GaCdSbSe [R3m, rhombohedral] by DFT (r2SCAN) → effective mass of electrons 0.05 mₑ
InLu3O4F4 [P1, triclinic] by DFT (PBEsol) → effective mass of electrons 0.49 mₑ